formula & symmetry & functional & result & experimental value \\
\hline
ZrTiO4 & Pmc21 & r2SCAN meta-GGA & median energy of the optical transitions 7.070 eV & - \\
ilmenite LiNbO3 & - & HSE06 hybrid DFT & calculated widest gap near the Fermi level 5.511 eV; calculated gap between filled and empty levels 5.511 eV & LiNbO3 (R3c): optical gap 3.78 eV \\